Computed values

BaSrZr2O6 (P4/mmm), -0.8% biaxial strain in the (110) plane; DFT (PBEsol); electron band mass 0.48 mₑ
InGaAl2Sb4 (Pmm2, #25), under 2 GPa pressure; DFT (PBE); electron band mass 0.12 mₑ
Bi2FeAlO6 (R3), +1% biaxial strain in the (0001) plane; vdW-DF-cx (remark: not the ground state); electron band mass 4.18 mₑ
GaInO<sub>3</sub> (R32, no. 155); DFT (PBEsol); electron band mass 0.18 mₑ
Sc<sub>5</sub>AlN<sub>6</sub> (P31m, no. 157), in the Ga<sub>5</sub>AlN<sub>6</sub> lattice; r2SCAN meta-GGA; electron band mass 1.00 mₑ
KLaZr<sub>2</sub>O<sub>6</sub> (Amm2, no. 38); DFT (PBEsol); electron band mass 0.72 mₑ
perovskite BaZrS<sub>3</sub>, under biaxial strain of +3% in the (010) plane; DFT (PBE); electron band mass 0.31 mₑ
high quartz (SiO<sub>2</sub>), +4.5% [1-100] uniaxial strain; r2SCAN meta-GGA; electron band mass 0.52 mₑ [experiment: SiO2 (amorphous): electron mass 0.5 m_e (film, tunnelling effective mass, thermally grown thin oxide, Fowler-Nordheim tunnelling)]
BaMgF2I2 (Cm); r2SCAN meta-GGA; electron band mass 0.90 mₑ
β-Zn<sub>2</sub>V<sub>2</sub>O<sub>7</sub>, uniaxial ε_[100] = -3.6%, ε<sub>⊥</sub> = 0; rSCAN; electron band mass 1.49 mₑ
SnSe<sub>2</sub>, two-dimensional (2D) nanosheet, +6% equibiaxial in-plane strain; DFT (PBEsol); electron band mass 0.36 mₑ
TiO<sub>2</sub> (Pnma, no. 62), strained +0.75% in shear between [100] and [010]; PBEsol+U (remark: doubtful: the result may have an error that comes from the set-up or the analysis); electron band mass 2.41 mₑ [experiment: unstrained TiO2 (anatase, I41/amd): electron mass 1 m_e (approximate)]
In8TeSSe6 (R3m, #160), -3% biaxial strain parallel to (0001); PBE+D3(BJ); electron band mass 0.11 mₑ
ZnSiO<sub>3</sub> (R32, no. 155), +4.5% [11-20] uniaxial strain; DFT-LDA; electron band mass 0.32 mₑ
CdZnS<sub>2</sub> (P3m1, no. 156), under biaxial strain of +1.2% in the (10-10) plane; mBJ; electron band mass 0.30 mₑ
BaSrHfTiO<sub>6</sub> (Pmmm, no. 47); LAK (remark: doubtful: the result may have an error that comes from the set-up or the analysis); electron band mass 0.80 mₑ